Calculated properties

[DFT-r2SCAN] hexagonal intermetallic Zr6CoAl2 (space group P-62m, No. 189): calculated density = 6.04 g cm⁻³, decomposition energy (negative if stable) = 9 meV/atom, energy of cohesion = 5.45 eV atom⁻¹, DOS(E_F) = 0.99 per eV per atom; vs measured: density = 6.08 g/cm³ (β1-K2UF6 type, X-ray density, X-ray powder diffraction)
[r2SCAN+rVV10] Li2HfI6 (space group P312): calculated density = 5.26 g cm⁻³, decomposition energy (negative if stable) = 37 meV/atom, energy of cohesion = 3.24 eV atom⁻¹